CCSD(T)//PBE0-D3(BJ) run on gas-phase reaction SiMe(NMe2)3 → Si(NMe2)3 + Me finished: bond dissociation enthalpy (BDE) at 298 K = 385.3 kJ mol⁻¹
r2SCAN+rVV10 run on 5-layer stack of BN in Ab Bc Cb Ba Ab stacking, sites lettered from the bottom, anions in capitals (remark: not checked against measurements) finished: site-averaged electrostatic potential difference φ_2 − φ_1 (layers indexed bottom to top) = 142.4 mV, charge transfer (CT) in electrons from lower layer 1 to upper layer 2 = -3.29 ×10¹² cm⁻², site-averaged electrostatic potential difference φ_3 − φ_2 (layers indexed bottom to top) = 6.4 mV, charge transfer (CT) in electrons from lower layer 2 to upper layer 3 = 0.01 ×10¹² cm⁻², site-averaged electrostatic potential difference φ_4 − φ_3 (layers indexed bottom to top) = 118.8 mV, charge transfer (CT) in electrons from lower layer 3 to upper layer 4 = -3.24 ×10¹² cm⁻²
transition-state theory on HSE06-D3(BJ)//r2SCAN+rVV10 run on Cu2O(100) with 5.6 bridging OH per nm² (a model of copper's native oxide), reaction O-H* + HfCp(OMe)3 → O-Hf(OMe)3* + CpH (HfCp(OMe)3 = (cyclopentadienyl)trimethoxohafnium), 1.43 nm² cell, gas at 10 Pa (remark: r2SCAN+rVV10 missed its lab check on sticking probabilities; with estimated vibrations) finished: log10[k(250 °C)/s⁻¹] for the adsorbed precursor state reacting = 5.3
PW6B95-D3(BJ)//ωB97X-D3(BJ) run on product-side complex on the gas-phase silylation pathway from Rh(CH₂CHCH₂)₃ + SiHCl₃ to Rh(CH₂CHCH₂)₂(SiCl₃) + CH₃CHCH₂, singlet (remark: not checked against measurements) finished: relative enthalpy at 298 K (vs. separated reactants) = -124.3 kJ mol⁻¹
scalar-relativistic r2SCAN run on pair of neutral B and C atoms in vacuum, lowest electronic state found, positive if the C end is positive finished: dipole moment at R = 1.2 Å = -0.13 D
r2SCAN+rVV10 run on p(2×1)-O/Mo(110) (0.5 ML, threefold hollow), surface Mo atom (bonded to 2 O and 10 Mo, and to N of the adsorbate; 1.1 Å below the adsorbate-free surface's top heavy atom) beside intact adsorbed Zr(NMe2)4, coverage 0.89 per nm² (remark: partly dissociated, with a bond stretched by over 18%) finished: shortest Mo-O bond distance = 2.06 Å, longest Mo-O bond distance = 2.15 Å, shortest Mo–Mo bond length = 2.51 Å, maximum bond distance r_max(Mo–Mo) = 3.24 Å, Mo(surface)-N(adsorbate) bond distance = 2.45 Å
B2GP-PLYP-D3(BJ)//ωB97X-D3(BJ) run on gas-phase ion-pair process e⁻ + SnCl₃(NCO) → SnCl₃⁺ + NCO⁻ + e⁻ (remark: not checked against measurements) finished: thermodynamic energy threshold E_thr at 0 K = 8.68 eV
ωB97M-V//ωB97X-D3(BJ) run on gaseous Fe(OAc)2, name: bis(acetato)iron finished: E(cation, optimized) − E(cation, neutral geometry) = -0.54 eV, energy change of the anion on optimisation from the neutral geometry to a rearranged minimum = -0.58 eV